DFT results

According to DFT-r2SCAN, In₆Ni₄La [I4̄2m, No. 121] has a mean atomic volume of 19.6 Å³ per atom.